isolated slab of 6 cation layers cut parallel to the (001) plane of β-Ga$_2$O$_3$ (space group C2/m), 2 H$_2$O adsorbed per side per 37 Å², (2×1) surface unit cell, indices of the 12.2 × 3.0 × 5.8 Å bulk cell by one-shot HSE06 on r2SCAN+rVV10 orbitals and geometries (remark: not checked against measurements; sensitive to the arrangement of H; the k-mesh can miss a band edge) => mean electron affinity χ of the two faces, referenced to the bulk conduction band minimum 3.75 eV
vacuum-separated ZrO$_2$ (111) slab containing 5 cation layers and constructed from the monoclinic structure (space group P21/c), +3% equibiaxial strain, adsorbate-free by one-shot HSE06 on r2SCAN+rVV10 orbitals and geometries (remark: not checked against measurements; the k-mesh can miss a band edge) => mean electron affinity χ of the two faces, referenced to the bulk conduction band minimum 2.54 eV
freestanding (001)-oriented Hf$_{0.5}$Zr$_{0.5}$O$_2$ thin film 3 cation layers thick, cut from the ferroelectric orthorhombic Pca2_1 phase, c as the polar axis, Hf and Zr alternating plane by plane, 26 Å² slab cell with 1 × (F replacing O on its negative face plus F⁻ added on its positive face) by one-shot HSE06 on r2SCAN+rVV10 orbitals and geometries (remark: not checked against measurements; the k-mesh can miss a band edge) => E$_{ea}$ relative to the bulk conduction-band edge (positively polarised face) 1.75 eV, bulk-based EA of the negatively polarized surface 3.08 eV
a free-standing (001) film of 6 cation layers cut from anatase (I41/amd) TiO2, at +2% biaxial strain, bare by one-shot HSE06 on r2SCAN+rVV10 orbitals and geometries (remark: not checked against measurements; one-shot gaps come out too wide in this compound; the k-mesh can miss a band edge) => depth of the conduction band minimum below the vacuum level, averaged over both faces 3.78 eV, calculated energy gap (counting any surface states) 3.58 eV
T-phase (P42/nmc) HfO$_2$ (112) film with 8 layers of metal ions and vacuum on both sides, Miller indices referred to a 3.6 × 3.6 × 5.2 Å cell, under +1.5% biaxial strain, clean surfaces by one-shot HSE06 on r2SCAN+rVV10 orbitals and geometries (remark: not checked against measurements; it may have no barrier to the lower form; only metastable; the k-mesh can miss a band edge) => electron affinity (EA) from the bulk conduction band minimum, higher-vacuum-level face 1.50 eV, electron affinity from the bulk CBM at the surface with the lower vacuum level 0.71 eV
a free-standing (010) film of 7 cation layers cut from θ (C2/m) Al2O3, indexed on a 11.8 × 2.9 × 5.6 Å cell, bare by one-shot HSE06 on r2SCAN+rVV10 orbitals and geometries (remark: not checked against measurements; it may have no barrier to the lower form; only metastable; the k-mesh can miss a band edge) => mean electron affinity χ of the two faces, referenced to the bulk conduction band minimum 2.49 eV
a free-standing (100) film of 6 cation layers cut from cubic (fluorite, Fm-3m) CeO2, with 1 H2O taken up on each face per 29 Å² cell by HSE06 on r2SCAN+rVV10 geometries (remark: not checked against measurements; sensitive to the arrangement of H; the k-mesh can miss a band edge) => mean electron affinity χ of the two faces, referenced to the bulk conduction band minimum 3.90 eV
free-standing rock-salt (Fm-3m) ZnO(110) slab with 7 cation layers, clean slab by one-shot HSE06 on r2SCAN+rVV10 orbitals and geometries (remark: not checked against measurements; it may have no barrier to the lower form; only metastable; the k-mesh can miss a band edge) => mean electron affinity χ of the two faces, referenced to the bulk conduction band minimum 3.95 eV